DFT results

Al2 Ba3 Ge3 (P-62m, #189)
functional: r²SCAN
density: 4.56 g cm⁻³
energy above the convex hull of competing phases: 39 meV atom⁻¹
cohesive energy of the solid: 3.69 eV/atom
DOS(EF): 0.39 per eV per atom

C1 Ti1 Zr1 (Imma, #74)
functional: r²SCAN
density: 5.43 g cm⁻³
energy above the convex hull of competing phases: 34 meV atom⁻¹
cohesive energy of the solid: 6.71 eV/atom
DOS(EF): 0.34 per eV per atom

Ga2 Na1 Pt3 (P6/mmm, #191)
functional: r²SCAN
density: 11.73 g cm⁻³
energy above the convex hull of competing phases: 6 meV atom⁻¹
cohesive energy of the solid: 4.61 eV/atom
DOS(EF): 0.34 per eV per atom

Br12 Mn5 Na1 (C2/m, #12)
functional: r²SCAN+U+rVV10
density: 4.28 g cm⁻³
energy above the convex hull of competing phases: 23 meV atom⁻¹